shandite-type Pd3Pb2Se2, point defect Ge_Pb (6-fold site), 1 in 8 by r²SCAN => density of states within about 0.4 eV of the Fermi level 0.353 states/eV per atom
IrNiSe4 (C2/m) by rVV10 => lowest optical phonon at the zone centre (negative if imaginary) 84.33 cm⁻¹
NbSe2 (P63/mmc), point defect Hf_Nb (site 1 of 2), 1 in 12 by HSE03 => density of states within about 0.4 eV of the Fermi level 0.537 states/eV per atom
LiZrPtGa (F-43m) by PET-OMAD-S+D3(BJ) (machine-learned potential) => longitudinal speed of sound in a polycrystal 4.784 km/s, transverse speed of sound in a polycrystal 2.480 km/s, elastic Debye temperature 336.0 K